| Formula | Symmetry | System | Method | Remark | Result | measured |
|---|---|---|---|---|---|---|
| Cu2InS3 | Cc | - | r²SCAN | - | theoretical band gap 0.00 eV | - |
| Li2SrSiS4 | I-42m | - | r2SCAN+rVV10 | - | density 2.65 g/cm³; cohesive energy 4.38 eV/atom | density 2.661 g/cm³ (tetragonal, X-ray density) |
| orthorhombic Cu₂SiTe₂Se | Imm2, no. 44 | - | r2SCAN+rVV10, with independent particles | - | film's extinction coefficient k at 365 nm 1.62; film's refractive index n at 365 nm 3.37 | - |
| Ta5B6 | Cmmm | - | r²SCAN | - | width of the hyperbolic range of photon energy 0.00 eV; chroma C* 6; lightness L* 78; redness a* 1; yellowness b* 6; least plasma energy over polarisations 5.06 eV | - |
| cubic TaBa₂TlO₆ | Fm-3m, no. 225 | (100)-oriented surface | r²SCAN | - | surface energy 1.07 J/m2 | - |
| monoclinic Ti₃Cr₅Li₄O₁₆ | Cm, no. 8 | - | r2SCAN+U | without scattering by spins | lattice thermal conductivity along a at 300 K by the Boltzmann equation in r2SCAN+U 4.45 W/(m K); lattice thermal conductivity along b at 300 K by the Boltzmann equation in r2SCAN+U 4.90 W/(m K); lattice thermal conductivity along c at 300 K by the Boltzmann equation in r2SCAN+U 5.08 W/(m K); lattice thermal conductivity in its best direction at 300 K by the Boltzmann equation in r2SCAN+U 5.09 W/(m K); mean lattice thermal conductivity with one isotope of each element at 300 K by the Boltzmann equation in r2SCAN+U 4.83 W/(m K) | - |
| hexagonal Fe₂Ta | P6₃/mmc, no. 194 | - | r²SCAN | - | density 12.04 g/cm³; energy above competing phases -9 meV/atom; cohesive energy 5.83 eV/atom; states at Fermi level 0.85 per eV per atom | - |
| tetragonal La₅AsS₄ | I4/mmm, no. 139 | - | r²SCAN | - | root-mean-square Fermi velocity 6.83 10⁵ m/s; plasma frequency along a 4.74 eV; plasma frequency along b 4.74 eV; plasma frequency along c 4.39 eV | - |